First-principles data

Compound; Space group; Case; Functional; Remark; Result
HfZrO4; Pc; Al on Zr's site next to Y on Hf's site, polar orthorhombic phase, Hf and Zr in alternate (001) planes, charge -1, spin 1/2, about C1 symmetry, nucleus: Zr with 7 O at 2.03 to 2.31 Å, 4.67 Å from the atom with the most spin; HSE06; this charge is never the stable one; "⁹¹Zr quadrupole coupling constant C_Q 24.3 MHz; asymmetry parameter of the electric-field-gradient (EFG) tensor 0.84; site spin magnetisation (Voronoi-cell integration) 0.001 electrons"
monoclinic zirconium oxide; P2_1/c, no. 14; lanthanum-niobium pair (La_{Zr}–Nb_{Zr}), charge +1, spin 1/2, about C1 symmetry, nucleus: Zr with 7 O at 2.03 to 2.32 Å, 2.23 Å from the atom with the most spin; DD-PBE0 on HSE06 geometries; a lower, rearranged state exists; "⁹¹Zr quadrupole coupling constant C_Q 26.2 MHz; site spin magnetisation (Voronoi-cell integration) 0.004 electrons"